At the DFT (PBEsol) level, rutile SnO2 (No. 136) shows a wavenumber of the lowest-lying optical phonon at the Brillouin zone centre (negative if imaginary) of 103.1 cm⁻¹, a mean κ_lat (T = 300 K) of 37.74 W/(m K), a 300 K lattice thermal conductivity (LTC) transverse to the c axis of 31.86 W/(m K), a c-axis component of the lattice thermal conductivity tensor at room temperature of 49.50 W/(m K) and an isotopically pure lattice thermal conductivity κ_pure at room temperature, averaged over x, y and z of 39.77 W/(m K). As measured, SnO2 (P42/mnm) has a thermal conductivity of 30.3 W/(m K) (ceramic, 311 K, 98% SnO2, bulk density 6.62 g/cm3), a thermal conductivity of 55 W/(m K) (rutile, in the basal plane) and a thermal conductivity of 51.4 W/(m K) (tetragonal, single crystal, along c, 298 K, laser flash).

According to DFT (PBE), MgZn2SSe2 (I-4m2) has a wavenumber of the lowest-lying optical phonon at the Brillouin zone centre (negative if imaginary) of 65.42 cm⁻¹.

According to PET-OMAD-S (machine-learned potential), tetragonal Ta2CuAl5 (No. 123) has a wavenumber of the lowest-lying optical phonon at the Brillouin zone centre (negative if imaginary) of 70.81 cm⁻¹.

According to DFT-LDA, tetragonal BGaP2 (No. 115) has a wavenumber of the lowest-lying optical phonon at the Brillouin zone centre (negative if imaginary) of 165.4 cm⁻¹.